Simulation summary

Formula & System & Method & Remark & Result \\
\hline
clean RuAl(110) slab & F atom (bonded to Mo, and to Al of the surface; F-Mo 2.09 Å, F-surface Al 1.85 Å; one of 2 alike) of intact adsorbed MoF6, coverage 1.00 per nm² & r2SCAN ΔSCF on r2SCAN+rVV10 geometries & its lab check passed, but had no case like this; partly dissociated, with a bond stretched by over 18%; at best metastable, as a reacted form is lower & core-level F 1s binding energy (from the Fermi level, calibrated to one measured line) 684.79 eV \\
amorphous SiO$_2$ surface at a coverage of 4.1 Si-CH$_3$ groups per nm² & F atom (bonded to Si of the surface) of reacted atomic F (bonded to the surface, from which CH3 came loose), coverage 0.69 per nm² & HSE06 ΔSCF on r2SCAN+rVV10 geometries & its lab check passed, but had no case like this; one small patch, and a learned potential made the glass; other products may be lower & core-level F 1s binding energy (from the vacuum level of the adsorbate-free surface, calibrated to one measured line) 691.84 eV \\
bare amorphous InGaZnO$_4$ substrate & F atom (bonded to Ga of the surface; F-surface Ga 1.76 Å) of reacted XeF2 (split into Xe (on Zn) and 2 × F (on Ga)), coverage 0.86 per nm² & PBEsol ΔSCF on r2SCAN+rVV10 geometries & its lab check passed, but had no case like this; one small patch, and a learned potential made the glass; other products may be lower & core-level F 1s binding energy (from the vacuum level of the adsorbate-free surface, calibrated to one measured line) 690.26 eV \\
clean Ru(0001) & F atom (in C2H6FSi; bonded to Si, and to Ru of the surface) of reacted SiMe3F (split into C2H6FSi (on Ru) and CH3 (on Ru)), coverage 0.99 per nm² & r2SCAN ΔSCF on r2SCAN+rVV10 geometries & its lab check passed, but had no case like this; other products may be lower & core-level F 1s binding energy (from the Fermi level, calibrated to one measured line) 685.20 eV \\
fluorinated α-Al$_2$O$_3$(0001) surface with 15.3 bridging F atoms per nm² & surface F atom (bonded to Si of the adsorbate; 2.2 Å above the adsorbate-free surface's top heavy atom) beside reacted SiH2 (turned into FH2Si (with F from the slab, on Al)), coverage 0.73 per nm² & r2SCAN ΔSCF on r2SCAN+rVV10 geometries & its lab check passed, but had no case like this; other products may be lower & core-level F 1s binding energy (from the vacuum level of the adsorbate-free surface, calibrated to one measured line) 691.31 eV \\
hydroxylated (-111) face of monoclinic-phase HfO$_2$ bearing 2.3 terminal and 2.3 bridging OH groups per square nanometer & F atom (bonded to Hf of the surface) of reacted CF2 (split into CHF (with H from the slab, on O) and F (on Hf)), coverage 0.76 per nm² & PBEsol ΔSCF on r2SCAN+rVV10 geometries & its lab check passed, but had no case like this; other products may be lower & core-level F 1s binding energy (from the vacuum level of the adsorbate-free surface, calibrated to one measured line) 689.34 eV \\
amorphous Si3N4 with 4.3 F and 4.3 NH per nm² & surface F atom (bonded to Si; 0.9 Å below the surface's top heavy atom; one of 5 alike) & PBEsol ΔSCF on r2SCAN+rVV10 geometries & its lab check passed, but had no case like this; one small patch, and a learned potential made the glass; the surface is metastable, as it has a lower form & core-level F 1s binding energy (from the vacuum level, calibrated to one measured line) 691.50 eV \\
clean Si(100)-p(2×2) surface with asymmetric dimers & F atom (bonded to C, and to Si of the surface) of intact adsorbed CH3F, coverage 0.85 per nm² & r2SCAN ΔSCF on r2SCAN+rVV10 geometries & less sure, as electrons probably drifted into a level that the hole pulls down & core-level F 1s binding energy (from the vacuum level of the adsorbate-free surface, calibrated to one measured line) 692.50 eV \\
clean NiSi(010) (Pnma setting, b the shortest axis) & F atom (bonded to Si of the surface) of reacted SiMe3F (split into C3H9Si (on Si) and F (on Si)), coverage 0.89 per nm² & r2SCAN ΔSCF on r2SCAN+rVV10 geometries & its lab check passed, but had no case like this; the thin slab distorts; the surface is metastable, as it has a lower form; other products may be lower & core-level F 1s binding energy (from the Fermi level, calibrated to one measured line) 685.15 eV \\
uncovered (111) face of CoSi$_2$ with a terminal silicon–cobalt–silicon trilayer & F atom (in CF; bonded to C) of reacted CF2 (split into CF (on Co and Si) and F (on Si)), coverage 0.91 per nm² & r2SCAN ΔSCF on r2SCAN+rVV10 geometries & its lab check passed, but had no case like this; other products may be lower & core-level F 1s binding energy (from the Fermi level, calibrated to one measured line) 684.68 eV \\
Ir(111), with a quarter layer of O in fcc hollows (2×2) & F atom (bonded to Ir of the surface; accepting an H bond from O) of reacted HF (split into F (on Ir) and H (on O)), coverage 0.98 per nm² & r2SCAN ΔSCF on r2SCAN+rVV10 geometries & its lab check passed, but had no case like this; other products may be lower & core-level F 1s binding energy (from the Fermi level, calibrated to one measured line) 682.42 eV \\
SiO2 on Si(001) (model 3) & added F atom (bonded to 1 Si at 1.58 Å; 5.4 Å into the amorphous SiO2 from the interface) at an O dangling bond (backed by one Si) with F in place of the O (charge 0; 5.4 Å into the amorphous SiO2 from the interface) in a stack & HSE06 ΔSCF & atoms' shifts narrowly missed their lab check; one small model of the interface & core-level F 1s binding energy (from the valence band maximum of Si, calibrated to one measured line) 686.37 eV \\